Relaxed structures from a DFT study of interstitial Cu at the In core of the perfect 60° dislocation in InP (F-43m)

They can include metastable forms and reference structures, such as a clean host or a free molecule. Learned potentials proposed many of the starting structures, and made any amorphous part.

The defect in the dipole's cell (CuIn288P288, charge +1), relaxed in r2SCAN:
577
Lattice="19.6787 -20.5315 -0.9592 23.5939 20.5315 0.4259 0 0 16.707" pbc="T T T"
P 23.934 -3.843 -0.086
In 19.036 -2.971 -0.077
In 26.344 -2.983 -0.096
P 16.7 -3.88 0.036
P 21.712 -7.252 0.121
P 29.095 -7.185 0.128
In 24.115 -6.405 0.083
P 31.586 -3.567 0.075
P 21.52 -17.526 0.22
In 23.978 -16.652 0.21
P 24.139 -14.084 0.228
In 26.585 -13.255 0.23
P 26.645 -10.666 0.191
In 21.779 -9.813 0.201
In 29.08 -9.805 0.214
In 16.904 -6.416 0.208
In 31.524 -6.23 0.205
P 11.414 -0.625 0.237
In 16.814 -16.672 0.282
P 16.952 -14.12 0.347
In 19.348 -13.236 0.269
P 19.38 -10.68 0.265
In 14.624 -9.842 0.405
P 14.55 -7.314 0.415
In 34.224 -2.887 0.444
P 12.245 -10.706 0.544
In 12.054 -3.078 0.457
In 9.827 -6.61 0.649
P 42.149 -0.457 0.604
In 37.483 0.445 0.635
P 35.006 -0.408 0.714
P 7.412 -7.325 0.775
P 9.797 -4.123 0.806
P 38.006 2.964 0.784
In 5.362 -2.927 0.94
In 35.861 7.312 0.9
In 33.451 4.079 0.954
P 33.443 6.582 1.012
In 1.328 0.474 1.12
P 31.092 3.195 1.071
In 31.018 10.693 1.115
P 6.042 -0.442 1.15
In 8.572 0.388 1.167
P 9.212 2.902 1.195
In 28.66 7.363 1.18
P 28.62 9.884 1.215
In 11.791 3.604 1.274
In 26.44 3.891 1.335
P 11.773 6.253 1.254
P 26.31 6.433 1.298
In 14.19 7.193 1.328
P 14.221 9.806 1.282
P 21.488 9.817 1.349
In 16.655 10.659 1.344
In 23.883 10.704 1.313
In 26.35 14.159 1.308
P 16.847 2.956 1.433
P 24.102 2.968 1.448
P 19.112 6.392 1.38
In 21.513 7.257 1.366
P 16.747 13.242 1.367
P 23.955 13.258 1.358
In 19.191 14.089 1.392
P 26.551 16.706 1.407
P 14.909 -0.557 1.452
In 19.25 3.828 1.458
P 19.446 16.649 1.487
In 21.894 17.553 1.468
In 17.245 0.405 1.613
P 22.15 -0.459 1.693
P 29.322 -0.414 1.667
In 24.509 0.436 1.667
P 20.272 -3.848 2.026
P 27.674 -3.801 2.035
In 22.649 -2.984 1.97
In 31.421 0.866 2.007
In 15.486 -3.003 2.102
In 30.112 -2.89 2.083
P 25.373 -7.241 2.184
In 20.483 -6.398 2.201
In 27.793 -6.382 2.194
In 20.359 -16.654 2.314
In 22.942 -13.229 2.316
P 22.991 -10.662 2.291
P 30.279 -10.721 2.317
In 25.412 -9.818 2.27
P 18.108 -7.274 2.296
P 32.733 -7.158 2.323
P 17.938 -17.563 2.362
P 20.525 -14.096 2.352
In 15.808 -13.229 2.445
In 18.189 -9.82 2.357
P 15.808 -10.692 2.481
In 13.36 -6.475 2.516
In 35.208 -6.389 2.476
P 13.21 -3.956 2.523
P 35.393 -3.807 2.548
In 11.051 -9.902 2.648
In 37.92 -2.987 2.594
P 11.014 -7.396 2.719
P 38.566 -0.48 2.718
In 41.023 0.44 2.695
In 34.041 0.692 2.835
In 6.289 -6.435 2.882
In 8.775 -3.17 2.924
In 36.952 3.929 2.883
P 6.375 -3.902 3.01
P 34.558 3.169 3.019
P 37.014 6.453 2.973
In 32.26 7.387 3.115
P 2.454 -0.422 3.203
In 4.923 0.469 3.233
In 29.917 4.061 3.169
P 32.219 9.895 3.188
P 9.521 -0.728 3.288
P 5.481 2.999 3.256
In 7.99 3.8 3.279
P 8.105 6.386 3.282
P 29.869 6.566 3.255
In 10.57 7.185 3.329
In 13.006 10.741 3.34
In 27.447 10.735 3.316
In 13.548 0.257 3.417
P 13.133 2.84 3.383
P 27.638 3.036 3.431
P 15.454 6.362 3.429
In 25.106 7.299 3.385
P 17.87 9.805 3.435
P 25.068 9.844 3.391
In 20.288 10.664 3.443
P 27.485 13.27 3.383
In 15.548 3.776 3.494
In 22.879 3.851 3.52
P 22.731 6.404 3.453
In 17.874 7.229 3.464
P 20.376 13.229 3.475
In 22.791 14.117 3.458
P 23.031 16.671 3.545
In 25.448 17.596 3.51
P 20.504 2.973 3.561
P 18.522 -0.457 3.74
In 20.887 0.43 3.738
In 28.05 0.526 3.688
P 25.742 -0.459 3.791
P 23.908 -3.847 4.088
In 19.026 -2.973 4.086
In 26.306 -2.977 4.059
P 16.693 -3.883 4.207
P 21.706 -7.255 4.297
P 29.086 -7.188 4.306
In 24.108 -6.408 4.256
P 31.573 -3.566 4.266
P 21.519 -17.527 4.396
In 23.977 -16.654 4.386
P 24.138 -14.086 4.404
In 26.584 -13.258 4.406
In 19.346 -13.237 4.446
P 19.378 -10.682 4.442
P 26.642 -10.668 4.367
In 21.776 -9.816 4.377
In 29.076 -9.809 4.391
In 16.903 -6.418 4.384
In 31.512 -6.236 4.385
P 11.418 -0.625 4.417
In 16.813 -16.672 4.459
P 16.95 -14.12 4.523
In 14.623 -9.843 4.581
P 14.548 -7.315 4.591
In 12.058 -3.078 4.636
In 34.216 -2.872 4.625
P 12.245 -10.706 4.72
In 9.828 -6.61 4.826
P 42.147 -0.461 4.772
In 37.478 0.449 4.811
P 34.992 -0.397 4.89
P 7.413 -7.324 4.953
P 9.801 -4.123 4.984
P 38.003 2.966 4.959
In 5.365 -2.927 5.118
In 33.452 4.08 5.126
In 35.861 7.312 5.075
P 31.093 3.195 5.248
P 33.443 6.582 5.188
P 6.042 -0.441 5.327
In 8.571 0.389 5.345
In 1.327 0.472 5.292
In 31.019 10.694 5.293
P 9.213 2.903 5.372
In 11.792 3.604 5.45
P 11.774 6.255 5.429
In 28.661 7.366 5.355
P 14.212 9.825 5.439
P 28.621 9.887 5.392
In 26.419 3.92 5.497
P 26.304 6.454 5.47
In 14.188 7.205 5.497
In 21.518 7.253 5.543
P 21.492 9.813 5.527
In 16.649 10.67 5.512
In 23.888 10.698 5.491
P 16.731 13.257 5.524
P 23.959 13.253 5.536
In 26.353 14.157 5.486
P 14.913 -0.558 5.631
P 16.851 2.953 5.611
P 24.09 2.978 5.62
In 19.254 3.824 5.636
P 19.116 6.388 5.558
In 19.181 14.092 5.561
P 19.413 16.655 5.632
P 26.555 16.704 5.586
In 21.874 17.552 5.631
P 29.291 -0.355 5.836
In 17.25 0.403 5.793
In 24.472 0.446 5.824
P 22.123 -0.457 5.861
In 22.601 -2.984 6.126
In 29.997 -2.836 6.146
P 20.238 -3.857 6.196
P 27.611 -3.809 6.212
In 31.416 0.88 6.216
In 15.492 -3.004 6.281
In 25.409 -9.824 6.448
P 25.364 -7.245 6.361
In 20.478 -6.404 6.378
In 27.783 -6.395 6.37
P 17.939 -17.563 6.538
In 20.36 -16.654 6.49
P 20.523 -14.097 6.529
In 22.941 -13.232 6.493
P 22.988 -10.665 6.468
P 30.279 -10.726 6.491
In 18.186 -9.823 6.534
P 18.103 -7.278 6.473
P 32.736 -7.167 6.494
In 15.806 -13.23 6.622
P 15.805 -10.694 6.658
In 13.361 -6.475 6.693
In 35.211 -6.4 6.653
P 13.216 -3.956 6.702
P 35.407 -3.815 6.711
In 11.052 -9.902 6.825
In 37.939 -2.988 6.765
P 11.015 -7.396 6.897
P 38.578 -0.481 6.885
In 41.033 0.44 6.866
In 34.051 0.699 7.019
In 6.289 -6.434 7.06
In 8.776 -3.17 7.101
In 36.953 3.929 7.06
P 37.012 6.453 7.15
P 6.376 -3.902 7.188
P 34.555 3.176 7.196
In 29.924 4.07 7.346
In 32.263 7.387 7.293
P 2.45 -0.422 7.378
In 4.919 0.468 7.409
P 5.48 2.998 7.432
P 29.87 6.573 7.432
P 32.221 9.896 7.365
P 9.522 -0.728 7.464
In 7.989 3.798 7.456
P 8.104 6.385 7.458
In 10.569 7.18 7.505
In 13.008 10.731 7.513
In 27.448 10.734 7.494
In 13.551 0.257 7.595
P 13.134 2.841 7.559
P 27.619 3.096 7.595
P 15.453 6.367 7.599
P 22.733 6.403 7.635
In 17.873 7.232 7.636
In 25.109 7.295 7.572
P 17.867 9.809 7.602
P 25.07 9.841 7.574
In 20.287 10.666 7.615
P 20.372 13.232 7.642
P 27.486 13.269 7.561
In 22.789 14.118 7.63
P 20.508 2.971 7.743
In 15.548 3.779 7.668
In 22.882 3.851 7.704
P 23.02 16.673 7.708
In 25.441 17.596 7.681
In 27.964 0.6 7.814
P 18.527 -0.458 7.924
In 20.892 0.43 7.927
P 25.693 -0.444 7.952
P 23.824 -3.867 8.246
In 26.179 -2.969 8.189
In 19.033 -2.973 8.275
In 24.103 -6.423 8.438
P 16.698 -3.882 8.389
P 31.604 -3.594 8.409
P 26.638 -10.672 8.545
P 21.7 -7.262 8.476
P 29.082 -7.203 8.477
P 21.519 -17.528 8.573
In 16.817 -16.67 8.636
In 23.977 -16.655 8.562
P 24.137 -14.088 8.581
In 26.583 -13.262 8.583
In 19.346 -13.239 8.623
P 19.374 -10.684 8.619
In 21.772 -9.822 8.555
In 29.075 -9.827 8.569
In 16.903 -6.418 8.562
In 31.512 -6.289 8.568
P 11.419 -0.625 8.593
P 16.95 -14.119 8.7
In 14.623 -9.844 8.759
P 14.549 -7.316 8.768
In 12.06 -3.078 8.813
In 34.357 -2.845 8.822
P 12.245 -10.708 8.898
In 9.828 -6.609 9.003
P 42.147 -0.459 8.951
In 37.522 0.457 8.987
P 7.413 -7.324 9.13
P 35.043 -0.372 9.062
P 38.008 2.974 9.137
P 9.803 -4.123 9.161
In 5.36 -2.927 9.293
In 33.448 4.078 9.308
In 35.861 7.31 9.254
P 31.089 3.191 9.424
P 33.442 6.579 9.367
P 6.039 -0.442 9.503
In 8.569 0.388 9.521
In 1.326 0.472 9.47
P 9.212 2.902 9.548
In 28.662 7.365 9.536
In 31.019 10.694 9.47
In 11.792 3.603 9.626
P 11.773 6.253 9.607
P 14.216 9.817 9.612
P 28.621 9.885 9.57
In 26.428 3.907 9.707
P 19.114 6.392 9.733
P 26.308 6.445 9.659
In 14.189 7.199 9.671
In 21.516 7.256 9.722
P 21.489 9.816 9.702
In 16.652 10.664 9.686
In 23.885 10.701 9.668
P 16.741 13.251 9.695
P 23.955 13.255 9.711
In 19.189 14.092 9.734
In 26.35 14.158 9.661
P 14.914 -0.557 9.809
P 16.851 2.956 9.787
P 24.095 2.976 9.808
In 19.254 3.827 9.815
P 19.426 16.655 9.805
P 26.549 16.706 9.758
In 21.882 17.553 9.804
P 29.216 -0.207 9.942
In 29.577 -2.686 9.954
In 17.251 0.405 9.972
In 24.487 0.447 10.031
P 22.137 -0.458 10.054
P 27.424 -3.859 10.335
In 22.625 -2.981 10.341
In 31.457 0.838 10.299
P 20.255 -3.852 10.388
P 25.366 -7.251 10.543
In 15.493 -3.003 10.46
P 22.986 -10.668 10.646
In 25.406 -9.829 10.629
In 20.479 -6.402 10.559
In 27.8 -6.433 10.555
Cu 31.862 -3.543 10.622
P 17.941 -17.562 10.716
In 20.362 -16.655 10.668
P 20.524 -14.098 10.706
In 22.941 -13.234 10.671
P 30.283 -10.726 10.672
In 18.186 -9.823 10.712
P 18.104 -7.277 10.651
P 32.754 -7.184 10.678
In 15.804 -13.234 10.8
P 15.804 -10.696 10.835
In 35.23 -6.404 10.824
In 13.361 -6.475 10.871
P 13.216 -3.956 10.88
P 35.452 -3.822 10.929
In 37.969 -2.989 10.949
In 11.052 -9.902 11.002
In 41.037 0.44 11.05
P 11.015 -7.397 11.073
P 38.585 -0.478 11.075
In 6.288 -6.434 11.236
In 34.065 0.667 11.2
In 36.945 3.92 11.242
In 8.774 -3.17 11.277
P 37.01 6.446 11.327
P 6.373 -3.901 11.363
P 34.546 3.155 11.375
In 29.924 4.056 11.529
In 32.26 7.386 11.47
P 32.22 9.895 11.542
P 9.52 -0.728 11.64
P 2.45 -0.422 11.555
In 4.919 0.469 11.586
P 5.48 2.999 11.609
In 7.989 3.798 11.633
P 8.105 6.385 11.636
P 29.87 6.562 11.608
P 13.133 2.84 11.736
In 10.57 7.18 11.684
In 13.018 10.718 11.691
In 27.447 10.736 11.671
P 27.483 13.271 11.737
In 13.55 0.257 11.772
P 27.638 3.048 11.799
In 15.547 3.779 11.845
P 15.452 6.366 11.776
P 22.732 6.405 11.813
In 17.872 7.232 11.813
In 25.107 7.297 11.753
P 17.866 9.809 11.78
P 25.068 9.843 11.751
In 20.285 10.668 11.792
P 20.372 13.233 11.82
In 22.788 14.119 11.807
P 20.507 2.973 11.922
In 22.882 3.853 11.889
P 23.022 16.674 11.886
In 25.441 17.596 11.858
P 18.529 -0.456 12.103
In 20.895 0.431 12.112
In 28.029 0.545 12.111
P 25.731 -0.45 12.156
P 23.895 -3.849 12.456
In 19.034 -2.971 12.457
In 26.28 -2.957 12.481
In 24.11 -6.411 12.62
P 16.699 -3.881 12.568
In 23.979 -16.653 12.74
P 26.649 -10.665 12.722
In 21.775 -9.816 12.733
In 29.086 -9.804 12.747
P 21.707 -7.255 12.653
P 29.124 -7.178 12.667
In 16.904 -6.417 12.74
P 21.521 -17.526 12.751
In 16.814 -16.673 12.813
P 24.141 -14.084 12.758
In 26.587 -13.256 12.761
In 19.347 -13.237 12.8
P 19.378 -10.682 12.796
In 31.595 -6.3 12.795
P 31.846 -3.674 12.806
P 11.417 -0.625 12.768
P 16.951 -14.121 12.877
In 14.624 -9.843 12.936
P 14.549 -7.315 12.945
In 12.058 -3.078 12.989
P 12.245 -10.707 13.074
In 34.36 -2.914 13.08
P 42.153 -0.459 13.132
In 9.827 -6.61 13.179
In 37.493 0.448 13.171
P 7.412 -7.324 13.306
P 9.8 -4.123 13.337
P 35.022 -0.404 13.257
P 38.006 2.965 13.315
In 35.862 7.312 13.43
In 5.359 -2.927 13.47
In 33.453 4.078 13.486
P 33.444 6.58 13.541
In 1.331 0.473 13.649
P 31.094 3.196 13.606
In 31.018 10.694 13.646
P 6.038 -0.442 13.68
In 8.567 0.389 13.697
P 9.211 2.902 13.725
In 28.661 7.363 13.71
P 28.621 9.884 13.745
In 11.791 3.603 13.803
P 11.773 6.252 13.784
P 26.309 6.441 13.835
P 14.216 9.813 13.797
In 23.883 10.702 13.845
In 26.349 14.159 13.839
In 26.436 3.902 13.887
P 19.112 6.393 13.911
In 14.189 7.197 13.85
In 21.514 7.258 13.899
P 21.487 9.818 13.88
In 16.651 10.663 13.866
P 16.742 13.249 13.879
P 23.954 13.257 13.889
In 19.189 14.092 13.915
P 26.548 16.706 13.936
P 14.912 -0.556 13.986
P 16.849 2.956 13.964
P 24.1 2.973 13.986
In 19.252 3.828 13.992
P 19.435 16.654 13.997
In 21.888 17.553 13.986
In 17.249 0.406 14.149
P 22.147 -0.458 14.232
P 29.333 -0.41 14.184
In 24.501 0.443 14.221
P 27.691 -3.797 14.549
In 22.638 -2.983 14.522
In 31.43 0.872 14.546
P 20.265 -3.849 14.565
In 15.491 -3.002 14.637
In 30.136 -2.88 14.609
P 25.379 -7.238 14.715
In 20.483 -6.399 14.735
In 27.801 -6.381 14.725
In 20.362 -16.653 14.844
In 22.943 -13.228 14.847
P 22.994 -10.661 14.821
P 30.282 -10.727 14.849
In 25.415 -9.817 14.802
P 18.107 -7.274 14.828
P 17.941 -17.562 14.892
P 20.526 -14.095 14.882
In 18.189 -9.82 14.889
P 32.775 -7.219 14.898
In 15.808 -13.229 14.976
P 15.807 -10.692 15.012
In 13.36 -6.474 15.047
In 35.24 -6.414 15.021
P 13.215 -3.955 15.056
P 35.504 -3.842 15.146
In 11.051 -9.902 15.179
P 11.015 -7.397 15.25
In 37.989 -2.992 15.152
In 41.035 0.441 15.227
P 38.585 -0.477 15.252
In 6.287 -6.435 15.412
In 34.051 0.693 15.38
In 36.954 3.929 15.417
P 6.371 -3.902 15.539
In 8.771 -3.171 15.452
P 37.014 6.453 15.504
P 34.559 3.172 15.552
In 32.261 7.384 15.646
P 2.452 -0.421 15.735
In 29.917 4.063 15.703
P 32.22 9.894 15.718
P 9.518 -0.729 15.815
In 4.92 0.469 15.765
P 5.48 2.999 15.787
In 7.989 3.798 15.81
P 8.104 6.384 15.813
P 29.869 6.567 15.785
In 27.447 10.734 15.847
In 13.546 0.258 15.947
P 13.132 2.841 15.913
In 10.569 7.181 15.86
In 25.108 7.296 15.927
P 25.067 9.842 15.926
In 13.021 10.701 15.888
P 27.483 13.269 15.913
P 27.648 3.016 15.964
In 15.546 3.78 16.022
P 15.45 6.367 15.956
P 22.732 6.404 15.988
In 17.87 7.233 15.991
P 17.865 9.809 15.96
In 20.284 10.668 15.971
P 20.372 13.234 16.002
In 22.787 14.121 15.986
In 25.443 17.597 16.038
P 20.507 2.973 16.096
In 22.883 3.852 16.061
P 23.023 16.675 16.07
In 28.075 0.502 16.245
P 18.529 -0.455 16.277
P 25.758 -0.466 16.326
In 20.896 0.431 16.283
